Calculations on a nearest-neighbor Be_Si–Mg_Si pair in 4H-SiC (4H polytype, charge 0, spin 1, on the hexagonal site of Si and the hexagonal site of Si, about C1 symmetry, nucleus: Be with 3 C at 1.79 to 1.82 Å, part of the defect, 3.6 Å from the atom with the most spin) with r2SCAN on HSE06 geometries (remark: may be spin-contaminated) yield an isotropic ⁹Be hyperfine coupling a of -0.10 MHz, an axial ⁹Be hyperfine coupling b (A∥ = a + 2b) of 0.42 MHz, a quadrupole coupling eQVzz/h of ⁹Be of 1.39 MHz and a net spin on the atom (in its Voronoi cell) of -0.021 electrons.

With r2SCAN on HSE06 geometries, we obtain for a nearest-neighbor Be_C–v_C pair in diamond (C) (charge -3, spin 1/2, about Cs symmetry, nucleus: Be with 3 C at 1.78 to 1.82 Å, part of the defect, 2.2 Å from the atom with the most spin) an isotropic ⁹Be hyperfine coupling a of 8.99 MHz, an axial ⁹Be hyperfine coupling b (A∥ = a + 2b) of 0.53 MHz, a quadrupole coupling eQVzz/h of ⁹Be of 0.34 MHz and a net spin on the atom (in its Voronoi cell) of -0.006 electrons.